Within ωB97M-V//ωB97X-D3(BJ), the gas-phase dissociative ionization e⁻ + CrF3 → CrF2 + F⁺ + 2 e⁻ (remark: not checked against measurements) is found to have a 0 K thermochemical limit for the reaction of 22.00 eV.

Within PBE0-D3(BJ)//ωB97X-D3(BJ), the gas-phase ion-pair formation e⁻ + RuCpEt(CO)2 → RuCp(CO)2⁻ + C2H5⁺ + e⁻ (remark: not checked against measurements) is found to have a 0 K thermochemical limit for the reaction of 8.52 eV.

the appearance of H⁺ from gaseous IrHF under electron impact (co-products: IrF + 2 e⁻) was studied in CCSD(T)//ωB97X-D3(BJ) (remark: not checked against measurements; includes a large, rough spin-orbit shift; a ground state's spin is unsure), where its 0 K thermochemical limit for the reaction equals 16.54 eV.

Within PBE0-D3(BJ)//ωB97X-D3(BJ), the gas-phase DEA reaction RuCl3(OH) + e⁻ → RuCl2(OH) + Cl⁻ (remark: not checked against measurements; a ground state's spin is unsure) is found to have a 0 K thermochemical limit for the reaction of -1.02 eV.

Within ωB97M-V//ωB97X-D3(BJ), the gas-phase dissociative electron attachment e⁻ + CF3CF=CH2 → CF3⁻ + CH2=CF (parent molecule: 2,3,3,3-tetrafluoropropene) (remark: not checked against measurements) is found to have a 0 K thermochemical limit for the reaction of 2.82 eV.

Within B2GP-PLYP-D3(BJ)//ωB97X-D3(BJ), dissociative electron attachment to gas-phase SiF$_{2}$(NH$_{3}$) producing SiF$_{2}$⁻ and NH$_{3}$ (remark: not checked against measurements) is found to have a 0 K thermochemical limit for the reaction of 0.37 eV.

Within r2SCAN-D4//ωB97X-D3(BJ), the RuO$_{2}$⁺ + I + 2e⁻ channel in electron ionization of gaseous RuO$_{2}$I (remark: not checked against measurements; includes a large, rough spin-orbit shift) is found to have a 0 K thermochemical limit for the reaction of 12.39 eV.

Within r2SCAN-D4//ωB97X-D3(BJ), the gas-phase ion-pair formation e⁻ + Hmmp → CH3OCH2C(CH3)2⁺ + OH⁻ + e⁻ (parent molecule: 1-methoxy-2-methyl-2-propanol) (remark: not checked against measurements) is found to have a 0 K thermochemical limit for the reaction of 8.83 eV.

Within r2SCAN-D4//ωB97X-D3(BJ), F⁻ production by DEA to gas-phase IrHF$_{2}$ with IrHF as the neutral fragment (remark: not checked against measurements; a ground state's spin is unsure) is found to have a 0 K thermochemical limit for the reaction of 1.77 eV.

the gas-phase ion-pair formation e⁻ + Ag(allyl) → Ag⁺ + allyl⁻ + e⁻ was studied in PBE0-D3(BJ)//ωB97X-D3(BJ) (remark: not checked against measurements), where its 0 K thermochemical limit for the reaction equals 8.37 eV.

the reaction FeH(CO)$_{3}$(g) + e⁻ → FeH(CO)$_{2}$(g) + CO⁺(g) + 2e⁻ was studied in B2GP-PLYP-D3(BJ)//ωB97X-D3(BJ) (remark: not checked against measurements; a ground state's spin is unsure; spin-contaminated), where its 0 K thermochemical limit for the reaction equals 16.52 eV.

the gas-phase dissociative electron attachment e⁻ + BMe2(NSi2H6) → BMe(NSi2H6)⁻ (rearranged) + CH3 was studied in CCSD(T)//ωB97X-D3(BJ) (remark: not checked against measurements), where its 0 K thermochemical limit for the reaction equals 2.19 eV.

Within PBE0-D3(BJ)//ωB97X-D3(BJ), the gas-phase dissociative ionization e⁻ + SiCl2(thf) → SiCl2⁺ + THF + 2 e⁻ (thf: tetrahydrofuran) (remark: not checked against measurements) is found to have a 0 K thermochemical limit for the reaction of 10.27 eV.

the SiCl(OSiH$_{3}$)⁺ + Cl + 2e⁻ channel in electron ionization of gaseous SiCl$_{2}$(OSiH$_{3}$) was studied in CCSD(T)//ωB97X-D3(BJ) (remark: not checked against measurements), where its 0 K thermochemical limit for the reaction equals 11.83 eV.

Within r2SCAN-D4//ωB97X-D3(BJ), the gas-phase dissociative ionization e⁻ + Mn(allyl) → Mn + allyl⁺ + 2 e⁻ (remark: not checked against measurements) is found to have a 0 K thermochemical limit for the reaction of 9.85 eV.

Within r2SCAN-D4//ωB97X-D3(BJ), the gas-phase ion-pair formation e⁻ + Si(CH2Ph)F3 → SiF3⁻ + CH2Ph⁺ + e⁻ (remark: not checked against measurements) is found to have a 0 K thermochemical limit for the reaction of 8.60 eV.

Within PBE0-D3(BJ)//ωB97X-D3(BJ), electron-impact ion-pair formation from gas-phase Ir(N$_{2}$) giving N$_{2}$⁺ + Ir⁻ (remark: not checked against measurements) is found to have a 0 K thermochemical limit for the reaction of 15.36 eV.

Within B2GP-PLYP-D3(BJ)//ωB97X-D3(BJ), the gas-phase dissociative electron attachment e⁻ + Sn(NMe2)3 → Sn(NMe2)2⁻ + NMe2 (remark: not checked against measurements) is found to have a 0 K thermochemical limit for the reaction of 0.39 eV.

the gas-phase dissociative ionization e⁻ + InCl2(OPh) → InCl2⁺ + OPh + 2 e⁻ was studied in r2SCAN-D4//ωB97X-D3(BJ) (remark: not checked against measurements), where its 0 K thermochemical limit for the reaction equals 10.26 eV.

Within B2GP-PLYP-D3(BJ)//ωB97X-D3(BJ), the InCl$_{2}$⁺ + SiH$_{3}$O + 2e⁻ channel in electron ionization of gas-phase InCl$_{2}$(OSiH$_{3}$) (remark: not checked against measurements) is found to have a 0 K thermochemical limit for the reaction of 11.86 eV.

the dipolar dissociation (DD) channel e⁻ + AsOF$_{2}$ → O⁻ + [AsF$_{2}$]⁺ + e⁻ (gas phase) was studied in ωB97M-V//ωB97X-D3(BJ) (remark: not checked against measurements), where its 0 K thermochemical limit for the reaction equals 10.87 eV.

the gas-phase dissociative electron attachment e⁻ + Pt(C2H4)(CO)3 → Pt(C2H4)(CO)2⁻ + CO was studied in B2GP-PLYP-D3(BJ)//ωB97X-D3(BJ) (remark: not checked against measurements), where its 0 K thermochemical limit for the reaction equals -0.10 eV.

the gas-phase dissociative electron attachment e⁻ + MoO2(NEtMe) → MoO2 + NEtMe⁻ was studied in ωB97M-V//ωB97X-D3(BJ) (remark: not checked against measurements), where its 0 K thermochemical limit for the reaction equals 3.26 eV.

the gas-phase dissociative electron attachment e⁻ + GeMe2(OH)2 → GeMe(OH)2 + CH3⁻ was studied in r2SCAN-D4//ωB97X-D3(BJ) (remark: not checked against measurements), where its 0 K thermochemical limit for the reaction equals 3.25 eV.